Computed values

## Si7C6Ge in R3m, 3 GPa
LDA results
remark: doubtful: the average over energy may be far from the value at the Fermi level itself, and can even change the other way
near-Fermi-level density of states (DOS, window half-width ≈ 0.4 eV): 0.124 states/eV per atom

## MgAgZn2Te4 in Ama2, on the lattice of MgAgZn2Se4
HSE results
near-Fermi-level density of states (DOS, window half-width ≈ 0.4 eV): 0.239 states/eV per atom